We ran DFT (r2SCAN) on platinum tetrafluoride (Fdd2) (at 300 kelvin) and found that its 100 × F_cubic/F_harmonic at classical thermal displacements is 17, its percentage contribution of four-phonon processes to the scattering of heat-carrying phonons is 14 and its percentage contribution of tunneling to thermal conductivity is 5.
When ZrVSi2O7 (C2) (at 300 K) is calculated with r2SCAN+U, the 100 × F_cubic/F_harmonic at classical thermal displacements is 14, the percentage contribution of four-phonon processes to the scattering of heat-carrying phonons is 16 and the percentage contribution of tunneling to thermal conductivity is 4.
When MnAs2O4 (P42/mbc) (at 600 kelvin) is calculated with r2SCAN+U, the 100 × F_cubic/F_harmonic at classical thermal displacements is 23, the percentage contribution of four-phonon processes to the scattering of heat-carrying phonons is 28 and the percentage contribution of tunneling to thermal conductivity is 27.
When La4N2S3 (Pnnm) (at 600 kelvin) is calculated with DFT (r2SCAN), the 100 × F_cubic/F_harmonic at classical thermal displacements is 20, the percentage contribution of four-phonon processes to the scattering of heat-carrying phonons is 12 and the percentage contribution of tunneling to thermal conductivity is 16.